DFT results

Formula & Case & Theory & Remark & Net Ir growth per cycle (200 °C) [atoms/nm²] \\
\hline
Ir deposition on an Ir(111) substrate by thermal ALD with sequential exposures to IrCl(CO)$_3$ and then B$_2$H$_6$ & doses: 10 Pa for 2 s then 100 Pa for 10 s, with 5 s purges & a mean-field microkinetic model on RPBE//rev-vdW-DF2 (worse than guessing on published processes) & this model missed its lab check; the model has no sink for the precursor's carbon, so any that stays limits growth; saturation is unsure, as dense layers rebuild the surface; unlimited, CVD-like growth from an endless supply of gas, with solid B favoured & 0.42 \\